| formula | system | theory | remark | standard Gibbs energy change at 25 °C [kJ/mol] |
|---|---|---|---|---|
| aqueous conversion of [WO2(H2SiO4)(H3SiO4)(OH)(H2O)]²⁻ (distorted octahedral, singlet, ligand bound by 2 O, protonated at O ×5) to [WO2(H2SiO4)(H3SiO4)(OH)]²⁻ (octahedral, singlet, ligand bound by 3 O, protonated at O ×5) | balanced by liquid water; ligand, in any protonation state: silicate | PBE0-D3(BJ)/SMD//B3LYP-D4 with no outer waters | not checked against measurements | -1.2 |
| the aqueous conversion of [Hg(C2H3O2)(OH)(H2O)2] (distorted seesaw, singlet, ligand bound by 1 carboxyl O) to [Hg(C2H3O2)(OH)(H2O)] (T-shaped, singlet, ligand bound by 1 carboxyl O) | balanced by liquid water; ligand, in any protonation state: acetate | r²SCAN-D4/SMD//B3LYP-D4 with no outer waters | not checked against measurements | -7.0 |
| the aqueous conversion of [Te(C4H3O6)(OH)4]⁻ (octahedral, singlet, ligand bound by 2 alcohol O, protonated at carboxyl O) to [Te(C4H3O6)(OH)4]⁻ (octahedral, singlet, ligand bound by 1 alcohol O and 1 carboxyl O, protonated at alcohol O) | ligand, in any protonation state: L-tartrate | PBE0-D3(BJ)/SMD//B3LYP-D4 with no outer waters | not checked against measurements | 2.7 |
| aqueous conversion of [Ti(C6H4O2)2(OH)2]²⁻ (distorted octahedral, singlet, ligand bound by 4 phenolic O) to [TiO(C6H4O2)2]²⁻ (square pyramidal, singlet, ligand bound by 4 phenolic O) | balanced by liquid water; ligand, in any protonation state: catecholate | ωB97M-V/SMD//B3LYP-D4 with no outer waters | not checked against measurements | 11.1 |